the elementary step *AlF → *Al + *F on Rh(100) was studied in r²SCAN+rVV10//rev-vdW-DF2 (remark: the same calculation in rev-vdW-DF2 missed its lab check), where its activation barrier from the adsorbed reactant equals 2.13 eV and its energy of the transition state relative to the gas-phase reactant equals -2.08 eV.
Within RPBE//rev-vdW-DF2, the reaction H₂O* → OH* + H* on Ru(0001) precovered with 1.3 COD per nm² (1.59 nm² cell, cod: 1,5-cyclooctadiene) is found to have an activation barrier from the adsorbed reactant of 0.73 eV and a reverse activation barrier from the separately adsorbed products of 1.01 eV.
Within RPBE//rev-vdW-DF2, the reaction Ir(MeCp)(chd)* → Ir(chd)* + (MeCp)* on Ir(211) precovered with 7.7 CO per nm² (1.82 nm² cell, chd: 1,3-cyclohexadiene) (remark: an adsorbate's ring lies on the surface, and has nearly left its metal; the reactant is unbound in this method, so this means little) is found to have an activation barrier from the adsorbed reactant of 0.16 eV.
Within r²SCAN+rVV10//rev-vdW-DF2, the reaction Ru(chd)(CO)2* → Ru(CO)2* + chd* on Al/Ru-terminated RuAl(110) (chd: 1,3-cyclohexadiene) (remark: the same calculation in rev-vdW-DF2 missed its lab check; DFT didn't follow the whole path; the slab's lower magnetic state isn't used) is found to have an activation barrier from the adsorbed reactant of 1.14 eV.
Within RPBE//rev-vdW-DF2, the reaction CO* → C* + O* on Mo(110) precovered with 2.3 acac per nm² (1.75 nm² cell, acac: acetylacetonate) (remark: the layer has a lower arrangement that the search missed) is found to have an activation barrier from the adsorbed reactant of 1.06 eV and a reverse activation barrier from the separately adsorbed products of 2.45 eV.
the reaction Si3H8* → SiH3SiH2* + SiH3* on Si-terminated tetragonal MoSi2(112) precovered with 2.4 (CH3)3CN per nm² (1.65 nm² cell) was studied in rev-vdW-DF2 (remark: this method missed its lab check on clean surfaces' barriers; the barrier may be too high, as the path starts above the reactants' lowest state; the layer rearranges into a higher form than its reference, and a lower one may exist; only an estimate, as no saddle converged), where its activation barrier from the adsorbed reactant equals 1.55 eV, its reverse activation barrier from the separately adsorbed products equals 2.17 eV and its energy of the transition state relative to the gas-phase reactant equals 1.14 eV.
Within r²SCAN+rVV10//rev-vdW-DF2, the reaction CH2* → CH* + H* on Al-terminated NiAl(100) (remark: the same calculation in rev-vdW-DF2 missed its lab check) is found to have an activation barrier from the adsorbed reactant of 1.76 eV.
the reaction H2* → 2 H* on Al-terminated θ-CuAl2(001) precovered with 21.9 H per nm² (surface cell area 1.46 nm²) was studied in r²SCAN+rVV10//rev-vdW-DF2 (remark: the same calculation in rev-vdW-DF2 missed its lab check on clean surfaces' barriers; a stray imaginary mode, so a lower structure may lie near; the surface itself rearranges; the layer rearranges into a higher form than its reference, and a lower one may exist), where its activation barrier from the adsorbed reactant equals 1.11 eV.
Within optB88-vdW//rev-vdW-DF2, *Co(CH₂CHCH₂) → *Co(CH₂CHCH) + *H on the Co/Si-terminated CoSi₂(110) facet (remark: the same calculation in rev-vdW-DF2 missed its lab check; the surface itself rearranges) is found to have an activation barrier from the adsorbed reactant of 0.81 eV.
the reaction SiHCl3* → SiCl3* + H* on Si-terminated C54-TiSi2(111) precovered with 8.8 CH3 per nm² (1.36 nm² cell) was studied in rev-vdW-DF2 (remark: this method missed its lab check on clean surfaces' barriers; the surface itself rearranges; the barrier may be too high, as the path starts above the reactants' lowest state; the layer rearranges into a higher form than its reference, and a lower one may exist; may include a further rebuilding of the surface; a lower path, on which other bonds change too, may exist; the barrier may be too low, as DFT didn't follow the whole path), where its activation barrier from the adsorbed reactant equals 1.58 eV.